First-principles data

We ran LAK on NiCo3Si8 (Cmmm) (remark: doubtful: it includes the strain energy of another functional's geometry) and found that its formation energy per atom is -0.21 eV/atom.
We ran r2SCAN on tetragonal SiTe3 (P4/mmm) and found that its formation energy per atom is 0.29 eV/atom.
We ran rMS-RPBEl on tetragonal gold(II) sulfate (I-4) (remark: doubtful: it relaxed to a cell whose proportions differ from the given one's by over 8%) and found that its formation energy per atom is -0.56 eV/atom.
We ran rev-vdW-DF2 on rhombohedral Hf3ZrSe8 (R-3m) and found that its formation energy per atom is -1.34 eV/atom.
When cubic NaAg3VTe4 (P-43m) is calculated with r2SCAN, the formation energy per atom is -0.36 eV/atom.
When PdNi2CuIn2 (Cmmm) is calculated with r2SCAN, the formation energy per atom is -0.03 eV/atom.
We ran r2SCAN on orthorhombic Pb3Se4 (Pbam) (remark: doubtful: it includes the strain energy of another functional's geometry) and found that its formation energy per atom is -0.42 eV/atom.
We ran PBEsol on Co3CuNi4 (P4/mmm) and found that its formation energy per atom is 0.01 eV/atom.